According to r2SCAN meta-GGA, the (101) surface of Hf2PdSb3 in P-4m2 (ending in Sb over Sb and Hf) has an E_vac − EF of 4.72 eV.
According to r2SCAN meta-GGA, the (010) surface of Mn5 Si1 Ti6 in Pmmn, No. 59 (Mn5Si-terminated, with 6 Ti beneath and, on the other side, terminated by 6 Ti, with Mn5Si beneath) has a mean specific surface energy of 1.82 J m-2 and a mean surface stress (fxx + fyy)/2 (tension positive) of 2.7 N/m.
At the HSE06 hybrid DFT level, hydrogen at an interstitial site in cuprite Cu2O (remark: the host may rearrange around H_i(-1)) shows a (0/−1) level relative to the valence band maximum of 1.55 eV and a (0/−1) level's depth below the conduction band minimum of 0.48 eV.
According to r2SCAN meta-GGA, the (021) surface of Ga2V3O8 in Cmce (ending in 2 Ga over 6 O) has an E_vac − EF of 5.24 eV.
At the HSE06 hybrid DFT level, the complex formed by nitrogen incorporated on the oxygen sublattice and copper at an interstitial site in monoclinic HfO2 in P21/c, No. 14 (remark: the host may rearrange around N_O–Cu_i(-2)) shows an Eb ((N_O–Cu_i)′′ from N_O′ + Cu_i′, isolated defects minus complex) of 0.11 eV.
According to r2SCAN meta-GGA, interstitial beryllium diffusion in C1 Si1 in F-43m, No. 216 (3C, q=+2) has a migration barrier for 3D percolation of 2.61 eV.
According to r2SCAN+rVV10, the (001) surface of Cs1 H4 N1 O1 in P21/c, No. 14 (terminated by H (out of CsH2), with O, O, H, CsH (out of CsH2), H, N, H, 2 H, Cs, H, N, N, H, Cs, 2 H, H, N, H and CsH2 beneath, from the bulk band edges) has a conduction band minimum below the vacuum level of 0.19 eV.
According to HSE06 hybrid DFT, the (110) surface of spinel ZnGa2O4 (terminated by a half-occupied layer of O, with a half-occupied layer of Ga, a half-occupied layer of O and ZnGaO2 beneath, from the bulk band edges) has an E_vac − E_VBM of 8.51 eV.